First-principles data

RPBE gives ThUPt4 (0 0 1) [P4/nmm] an adsorption energy of H by RPBE of -0.54 eV, an adsorption energy of CO by RPBE of -0.61 eV and an adsorption energy of H less that of CO by RPBE of 0.07 eV. r²SCAN+rVV10 gives Ba2InO3Cl [P4/nmm] a binding energy of a hydrogen-like donor of 28.12 meV, an orbital radius of a hydrogen-like donor of 14.9 Å and a static permittivity that screens a point charge of 17.3. r2SCAN predicts that AcPdP [Immm] has a density of 8.76 g/cm³, a cohesive energy of 4.88 eV/atom and a states at Fermi level of 0.266 per eV per atom. RPBE predicts that MgIrSn (1 1 1) [F-43m] has an adsorption energy of H by RPBE of -0.51 eV, an adsorption energy of OH by RPBE of -0.46 eV and an adsorption energy of H less that of OH by RPBE of -0.05 eV. HSE06 predicts that wurtzite zinc monoxide [P63mc] has a theoretical band gap of 2.53 eV. Experiment gives it a band gap of 3.37 eV (wurtzite). r2SCAN predicts that Al2O3: α-Al2O3 with 1 C, 1 Mg and 2 H added, and 2 Al removed, in charge state +2, structure dee7e5 has an energy from the start of -0.35 eV. r²SCAN+rVV10 gives a neutral N vacancy in NaCa3N [P63/mmc] (μ_N at the N-rich limit) a defect formation energy of 2.71 eV. r²SCAN+U, at the ground state's structure gives K4Ca(CN2)3 [Im-3m] an estimated depth of Eu²⁺'s 5d level below the conduction band of 1.19 eV.